Calculated properties

## scandium-doped wurtzite AlN (12.5% of cation sites), zero external stress, random alloy modelled by one Al42Sc6N48 SQS, no domain walls
r²SCAN+rVV10 results
clamped-ion piezoelectric coefficient e33: -0.48 C/m²
internal-relaxation part of the piezoelectric stress coefficient e33: 2.32 C/m²
clamped-ion elastic stiffness constant c33: 428 GPa

## Mo((CH3)3CNH2)((CH3)3CN)N adsorbed on Mo/N-terminated β-Mo2N(001)
rev-vdW-DF2 results
remark: this method missed its lab check
ΔEf [Mo(s), CH4(g), NH3(g), H2(g) reference]: 3.27 eV

## gaseous Hf(EtCp)(NMe2)2, name: bis(dimethylamido)(ethylcyclopentadienyl)hafnium
ωB97X-D3(BJ) results
bond angle ∠(N–Hf–N): 114 deg

## bare amorphous InGaZnO4, surface O atom (bonded to 2 Ga, and to B of the adsorbate; 0.4 Å below the adsorbate-free surface's top heavy atom) beside intact adsorbed BCl3, coverage 0.86 per nm²
PBEsol ΔSCF on r²SCAN+rVV10 geometries results
remark: its lab check passed, but had no case like this; one small patch, and a learned potential made the glass; partly dissociated, with a bond stretched by over 18%; at best metastable, as a reacted form is lower
binding energy Eb of the oxygen 1s level with respect to the vacuum level of the surface without adsorbates (calibrated to one measured line): 537.80 eV
ΔBE(O 1s) vs. the substrate peak: 1.72 eV

## cyclic adsorbate CH(SiI3)CHCHCHCH on the Si termination of hexagonal MoSi2(10-11)
detailed balance with unit sticking on rev-vdW-DF2 results
remark: this method missed its lab check on binding energies
log10 of the desorption rate constant in s⁻¹ at 200 °C: 3.1
log10 of the desorption rate constant in s⁻¹ at 300 °C: 6.0
log10 of the desorption rate constant in s⁻¹ at 400 °C: 8.0

## [Fe(CN)4(H2O)2]²⁻ anion in water, octahedral, singlet, ligand bound by 4 C; ligand, in any protonation state: cyanide
ωB97M-V/SMD//B3LYP-D4 with no outer waters results
remark: a species may have a lower form
Fe IAO atomic charge: 0.75 e
average IAO charge per CN ligand: -0.75 e
IAO group charge averaged over the water ligands: 0.12 e
highest IAO charge on any H atom: 0.426 e

## isolated neutral Na–Re atom pair, lowest electronic state found, head-on collision, vs. center-of-mass energy
scalar-relativistic Hartree-Fock results
remark: not checked against measurements
closest-approach distance at 300 eV: 0.747 Å
closest-approach distance at 1000 eV: 0.530 Å
closest-approach distance at 3000 eV: 0.3642 Å

## β-Si3N4 (P6_3/m), Si-site Mn (Mn_Si), charge +1, spin 1, about Cs symmetry, nucleus: N with 1 Mn at 1.77 Å and 2 Si at 1.77 Å, 1.77 Å from the atom with the most spin
hybrid DFT (HSE06) results
principal component of A(¹⁴N) with the smallest absolute value: -2.82 MHz
¹⁴N principal hyperfine coupling constant (middle by magnitude): -4.85 MHz
principal ¹⁴N hyperfine coupling constant of largest magnitude: -8.83 MHz
core-polarization correction to the ¹⁴N Fermi-contact hyperfine coupling: 0.34 MHz

## O3 adsorbed on bare monoclinic HfO2(001), coverage 0.95 per nm², reacted: split into O2 (on Hf) and O (on Hf and O), 1 O-O bond opened
r²SCAN+rVV10 results
remark: the surface is metastable, as it has a lower form; other products may be lower
energy of reactive adsorption from the gas phase, negative for exothermic adsorption: -1.97 eV

## 1,3-dimethylimidazol-2-ylidene adsorbed on Co(0001), with a full layer of H in fcc hollows, molecular adsorption, coverage 1.19 nm⁻²
rev-vdW-DF2 results
remark: at best metastable, as a reacted form is lower in r2SCAN+rVV10; a bond of the surface opens
closest bonding distance of adsorbate C to surface Co: 1.97 Å

## reaction Ir(acac)3(g) + 11/6 (CH3)3CNH2(g) → Ir(s) + 6 CH3C(CH2)OH(g) + 5/6 CH3CCH(g) + 11/6 HCN(g), acac: acetylacetonate
ωB97M-V with measured sublimation enthalpies results
remark: this method missed its lab check
heat of reaction at 298 K (ΔH): 7.09 eV

## 4H-SiC(0001), with one H on each top Si atom, after replacing 1.0 H per nm² by F, 0.98 nm^2 surface supercell
HSE06//r²SCAN+rVV10 results
remark: on the hexagonally stacked one of this polytype's two terraces; r2SCAN+rVV10 missed its lab check on level shifts
vacuum level shift relative to the unmodified surface, referenced to the electrostatic potential deep in the slab: 0.20 eV